Calculated properties

crystal & symmetry & theory & result \\
\hline
ordered Cd₀.₄Hg₀.₆S & R3m & r²SCAN & density 6.359 g/cm³; nearest-neighbor distance averaged over all atoms 2.555 Å; lattice constant a 4.181 Å; unit-cell edge length c 51.07 Å; mean distance d_avg of the 4 nearest atoms from the S site 2.558 Å \\
AgTlS & Pnma & r²SCAN & density 7.838 g/cm³; nearest-neighbor distance averaged over all atoms 2.721 Å; lattice constant a 9.233 Å; b-axis lattice constant 4.399 Å; unit-cell edge length c 7.183 Å; mean distance d_avg of the 4 nearest atoms from the S site 2.670 Å \\